First-principles data

Formula & Symmetry & Theory & Formation energy from the elements [eV atom⁻¹] \\
\hline
InPaO4 & C2/c & DFT (r2SCAN) & -3.01 \\